Calculated properties

When a (110)-oriented surface of popovite (Cu5O2(AsO4)2) is calculated with r²SCAN, the ionization energy is 6.4 eV.
We ran r²SCAN on the (110) surface of AgMg2AlSe4 (Pmn21) and found that its ionization energy is 6.1 eV.
We ran r²SCAN on ZnNi2O4(110) (I4_1/a) and found that its ionization energy is 5.3 eV.
When ScInS2(0001) (P6_3/mmc) is calculated with r²SCAN, the ionization energy is 4.7 eV.
We ran r²SCAN on a (100)-oriented surface of FeSbO4 (iron(III) antimonate) (I4_1md) and found that its ionization energy is 7.1 eV.
When CuGa2AsS2(001) (I-4m2) is calculated with r2SCAN+rVV10, the ionization energy is 5.0 eV.
We ran r2SCAN+rVV10 on a (110)-oriented surface of BeTe (beryllium telluride) (F-43m) and found that its ionization energy is 5.5 eV.
When the (110) surface of Sr2Ag2O5 (Pna21) is calculated with r2SCAN+U+rVV10, the ionization energy is 4.2 eV.
When Ni2In-type rubidium sulphide(11-22) is calculated with r²SCAN, the ionization energy is 2.3 eV.
We ran r2SCAN+rVV10 on the (011) surface of Au2BrCl3 (P-1) and found that its ionization energy is 6.5 eV.
We ran r²SCAN on Li3PaO4(100) (I4/mmm) and found that its ionization energy is 4.4 eV.
We ran r²SCAN on the (10-10) surface of Ca3NbO6 (R-3) and found that its ionization energy is 5.3 eV.
We ran r2SCAN+U+rVV10 on the (101) surface of CrReOF5·4H2O (P21) and found that its ionization energy is 5.1 eV.
We ran r2SCAN+U on orthorhombic YFO(121) (Pnma) and found that its ionization energy is 6.0 eV.
When the (10-10) surface of MgInCl3 (P63/mmc) is calculated with r2SCAN+rVV10, the ionization energy is 6.8 eV.
We ran r2SCAN+rVV10 on a (10-10)-oriented surface of RbMgI3 (rubidium magnesium triiodide) (P6_3/mmc) and found that its ionization energy is 5.6 eV.
We ran r²SCAN on SC16 gallium(III) arsenide(100) and found that its ionization energy is 5.0 eV. When GaAs (F-43m) is measured, the ionisation energy is 5.66 eV (single crystal, (100) face, S-passivated surface, not clean, UPS).
When FeInF6(2-1-13) (R-3) is calculated with r2SCAN+U, the ionization energy is 9.5 eV.
When delafossite copper(I) ferrite(01-12) is calculated with r2SCAN+U, the ionization energy is 5.4 eV.
We ran r2SCAN+rVV10 on Rb2CrF5(001) (Pnma) and found that its ionization energy is 4.3 eV.
When the (11-20) surface of ZnMnSe2 (R3m) is calculated with r²SCAN, the ionization energy is 5.8 eV.
We ran r2SCAN+rVV10 on Ba2AlSbS5(011) (Pnma) and found that its ionization energy is 4.9 eV.
When the (001) surface of TlSeS (C2) is calculated with r2SCAN+rVV10, the ionization energy is 4.5 eV.
When Bi2TiO5(310) (Cmc2_1) is calculated with r²SCAN, the ionization energy is 7.0 eV.
When CeZrF7(001) (P2_1) is calculated with r2SCAN+rVV10, the ionization energy is 5.5 eV.
When Ba2GeS4(001) (Pnma) is calculated with r2SCAN+rVV10, the ionization energy is 4.7 eV.
We ran r²SCAN on the (10-11) surface of BaRu2O6 (P-31m) and found that its ionization energy is 5.4 eV.
When the (111) surface of Ga4GeS4 (Pa-3) is calculated with r²SCAN, the ionization energy is 6.0 eV.
When CsTa(PO4)2(0001) (P-3) is calculated with r2SCAN+rVV10, the ionization energy is 6.0 eV.
We ran r²SCAN on antifluorite potassium monoxide(111) and found that its ionization energy is 2.0 eV.
We ran r2SCAN+rVV10 on Zn5TeSe4(120) (I-4) and found that its ionization energy is 5.8 eV.
We ran r²SCAN on the (110) surface of NdNb2O6F (Imma) (remark: 4f levels left out) and found that its ionization energy is 7.4 eV.